| Crystal | Space group | System | Theory | Remark | Result |
|---|---|---|---|---|---|
| InGa4P2Sb3 | R3m | (11-20) surface, 4.2 Å film | DFT (LDA) | - | calculated smallest direct gap 1.511 eV |
| MgRbSbBr6 (11-20) surface | P312 | 7.1 Å film | DFT-HSE06 | - | calculated smallest direct gap 4.206 eV |
| NiRh7 | Fm-3m | - | DFT-PBEsol | - | density of states within about 0.4 eV of the Fermi level 1.419 states/eV per atom; spin polarisation near the Fermi level -1.72 %; largest spin moment on one atom 0.780 μB |
| NaGeSb (10-10) surface | P63mc | 13.9 Å film | DFT-r2SCAN | - | work function 3.8 eV |
| CsKTe3 | Cmc21 | - | MS2 | - | volume 42 Å³/atom |
| Pt6Fe7 | R-3m | - | MEAM (force field) | - | shear modulus (Hill average) 116.9 GPa; Young's modulus (Hill average) 299.2 GPa; elastic constant C11 382.6 GPa; elastic constant C12 171.8 GPa; elastic constant C13 136.2 GPa; elastic constant C33 383.8 GPa |
| SnRh2Y | P63/mmc | - | DFT-PBEsol | - | elastic constant C33 162.8 GPa; elastic constant C44 40.15 GPa; Poisson's ratio (Hill average) 0.350; longitudinal speed of sound in a polycrystal 4.586 km/s; transverse speed of sound in a polycrystal 2.200 km/s; elastic Debye temperature 276.6 K |
| Ruddlesden-Popper SnBa2O4 | - | Si atom occupying an O lattice site (SiO) (next to 1 Sn), 1 in 20 | r2SCAN+rVV10 | - | net spin moment of the cell 2 μB; largest spin moment on one atom 0.747 μB |
| Ag4Au (110) surface | I4/mmm | 6.1 Å film | r2SCAN+SOC | doubtful: it includes the strain energy of another functional's geometry | surface energy 1.1 J/m2 |
| TiCaSb2 | R-3m | Nb atom occupying a Ti lattice site (NbTi), 1 in 7 | DFT-HSE06 | - | density of states within about 0.4 eV of the Fermi level 0.310 states/eV per atom |
| Sn4Pt3 | R-3m | Pb atom occupying a Sn lattice site (PbSn) (7-fold site), 6.25% Pb | BEEF-vdW | - | density of states within about 0.4 eV of the Fermi level 0.372 states/eV per atom |
| HgSnS2 (010) surface | P-1 | 10.4 Å film | DFT-r2SCAN | - | surface energy 0.4 J/m2 |